According to RPBE, a Si dangling bond (backed by three O) near the interface of SiO2 on Si(001) (model 4) (3.3 Å into the amorphous SiO2 from interface 1, total charge 0, reaction: Si• + HF → Si-F + H) (remark: one path at one site in one model; the released atom ends up bonded, not free; the reactants have a lower arrangement; not checked against measurements) has an Ea (forward) of 0.49 eV.
According to HISS, a normal Si-O bond near the interface of HfO2/SiO2 on Si0.75Ge0.25(001) strained to the lattice constant of Si (1.7 Å into the amorphous SiO2 from interface 1, the upper (001) face of Si0.75Ge0.25 against SiO2, total charge 0, reaction: among the atoms of Si-O + H2O, a step that breaks Hf-O and O-H and forms O-H and Si-O) (remark: one path at one site in one model; a more direct path may be much lower; an end point may not be fully relaxed; not checked against measurements) has an Ea (forward) of 3.18 eV and a backward barrier of 0.65 eV.
At the HISS level, near-interface C adatom dangling bond over second-layer C, 3 × Si back bonds, SiO2 on polar 4H-SiC (0.5 Å into the amorphous SiO2 from interface 1, the Si face, (0001), of 4H-SiC against SiO2, total charge +1, reaction: among the atoms of C-H + H in a bond of the channel, a step that breaks C-H, Si-C and Si-H and forms C-Si and C-H) (remark: one path at one site in one model; a more direct path may be much lower; the same calculation in HSE06 missed its lab check) shows an Ea (forward) of 1.20 eV and a backward barrier of 3.82 eV.
According to RPBE, a regular Si-O bond near the interface of SiO2 on Si0.75Ge0.25(001) strained to Si (0.8 Å into the amorphous SiO2 from interface 1, total charge 0, reaction: Si-O + H2O → Si-OH + H-O) (remark: one path at one site in one model; the bonds that change differ from those named; not checked against measurements) has an Ea (forward) of 1.96 eV, a backward barrier of 0.47 eV and a reaction energy of 1.49 eV.
According to HSE, a single O vacancy near where Al2O3 meets the Ga-terminated (001) face of GaSb (0.2 Å into the amorphous Al2O3 from interface 1, the upper cation-terminated (001) face of GaSb against Al2O3, total charge +1, reaction: H in the O vacancy → the vacancy + H on a nearby anion) (remark: one path at one site in one model; not checked against measurements) has an Ea (forward) of 1.84 eV.
At the LC-ωPBE level, an N dangling bond (backed by three Ga) near the interface of HfO2 on GaN(0001) (1.2 Å into the GaN from interface 2, the N face, (000-1), of GaN against HfO2, total charge 0, reaction: N• + H2 → N-H + H) (remark: one path at one site in one model; the released atom ends up bonded, not free; not checked against measurements) shows an Ea (forward) of 0.34 eV.
According to r²SCAN+rVV10, a regular Al-Sn bond near the interface of amorphous Al2O3 on SnO(001) (0.7 Å into the SnO from interface 1, total charge 0, reaction: Al-Sn + HF → Al-F + H-Sn) (remark: one path at one site in one model; may include a change elsewhere in the stack; more than one step, with one saddle converged; not checked against measurements) has an Ea (forward) of 1.65 eV.
At the r²SCAN+rVV10 level, a normal Si-O bond close to the Si(001)/HfSiO4 interface (0.1 Å into the Si from interface 1, the upper (001) face of Si against HfSiO4, total charge 0, reaction: Si-O + HF → Si-F + H-O) (remark: one path at one site in one model; not checked against measurements) shows an Ea (forward) of 1.62 eV.